First-principles data

formula	system	functional	mean Z* of Al [e]	mean Z* of Zr [e]	mean Z* of O [e]	mean Z* of H [e]
Al/H co-substituted polar orthorhombic ZrO2, Al at 6.25% of the cation sublattice and H at 3.12% of the anion sublattice	stress-free, one quasi-random Zr30Al2O62H2 cell	r2SCAN+rVV10	3.47	5.31	-2.65	-0.89